a free-standing (001) film of 6 cation layers cut from monoclinic (P21/c) ZrO2, 2×1 cell, bare, doped with 1 Ge for Zr per 54 Å² cell, dopants in the second cation layer by r²SCAN+rVV10 (remark: not checked against measurements) => average effective coordination number of Ge 5.1, avg. bond length (Ge) 1.881 Å, average atoms-in-molecules (AIM) charge on germanium 2.50 e, avg. bond-vector change (far from dopants) 0.03 Å